Calculated properties

crystal; symmetry; case; method; remark; total magnetic moment per atom [μB per atom]
rhombohedral Ru₂Ir₂Co; R3m; -; SOGGA; -; 0.31
Mn5Co; Cmmm; (100) surface, 7.0 Å film; DFT-LDA; doubtful; 1.20
tetragonal Mn₂Fe₃Pt₂Ni₃; P4mm; -; r²SCAN+rVV10; not the ground state; 2.03
tetragonal SrCuCrAs₂; I4̄m2; (100) surface plane, t_film = 6.0 Å; r2SCAN meta-GGA; -; 0.60
triclinic KAgReBrCl₅; P1; -; r²SCANh; -; 0.33
Mn8N; Fm-3m; -; r2SCAN meta-GGA; doubtful; 0.30
tetragonal Fe₅Co₃; I4/mmm; (100) surface plane, t_film = 9.9 Å; r2SCAN meta-GGA; -; 2.46
tetragonal MnAl₂Ga; P4₂/mnm; -; r2SCAN meta-GGA; -; 0.25